## IrV₂Ti₂ (space group I4/mmm)
PET-OMAD-S (machine-learned potential) results
lowest optical phonon at the zone centre (negative if imaginary): 123.6 cm⁻¹

## HfZr3S8 (space group P2/m)
MACE-MPA-0+D3(BJ) (machine-learned potential) results
volume: 21.9 Å³/atom